C$_{14}$H$_{12}$O$_{8}$S (No. 2) was studied in hybrid DFT (HSE06), where its calculated minimum direct band gap equals 4.25 eV and its calculated band gap with SOC equals 4.25 eV.